When HgZn3STe3 (R3m) is calculated with PBEsol (remark: without LO-TO splitting), the highest optical phonon frequency at Γ is 302 cm^-1.
We ran HSE06 on Li<sub>3</sub>NaB<sub>2</sub>F<sub>10</sub> (C2/m, No. 12) and found that its calculated smallest valence-to-conduction band gap at the same k-point is 9.644 eV.
When MoWTaTi (Pm, No. 6) is calculated with TM (remark: doubtful: it includes the strain energy of another functional's geometry), the E<sub>f</sub> is -0.05 eV per atom.
When ZnSc2GeN4 (I-4) is calculated with r2SCAN0+SOC, the volume per atom is 12.7 Å³ per atom.
We ran G0W0+BSE on Al<sub>2</sub>CuLiSe<sub>4</sub> (I-4, No. 82) and found that its refractive index at λ = 589 nm from the Bethe–Salpeter equation is 2.657.
We ran PBEsol on ZrTi3B2S2 (P3m1) and found that its volume per atom is 13.7 Å³ per atom.
When HfZrSe3Te (P3m1) (+2% biaxial strain in the (0001) plane) is calculated with optPBE-vdW, the volume per atom is 28.7 Å³ per atom.
When W<sub>2</sub>Ni<sub>2</sub>TiHf (Imm2, No. 44) is calculated with r2SCAN+rVV10, the volume per atom is 15.2 Å³ per atom.